| compound | symmetry | case | functional | result | lab value |
|---|---|---|---|---|---|
| niobium digermanide | I4/mmm, tetragonal | without spin polarization | DFT-r2SCAN | D$_{calc}$ 8.10 g cm⁻³; cohesive energy of the solid 4.96 eV per atom; electronic DOS g(E$_{F}$) 0.288 per eV per atom | NbGe2 (CrSi2 type, P6222): density = 8.2 g/cm³ (x-ray density) |
| 2H-silver aluminate | - | - | DFT-r2SCAN | G-modulus 64 GPa; modulus of elasticity 171 GPa | - |
| (010) Ti$_{4}$C$_{3}$ surface | Cmmm, orthorhombic | - | DFT-r2SCAN | E$_{surf}$ 2.10 J/m^2 | - |
| CaMnAlF7 | P2/m | - | DFT-PBEsol | K$_{0}$ 65 GPa | - |